Simulation summary

Q: What does DFT (PBEsol) give for tetragonal GeTiO3 [P4mm, No. 99]?
A: The theoretical band gap is 1.56 eV.

Task: estimate the r2SCAN meta-GGA result for Rh5B4 [P63/mmc] (at 5 GPa) (remark: doubtful).
Answer: density of states within about 0.4 eV of the Fermi level 0.306 states/eV per atom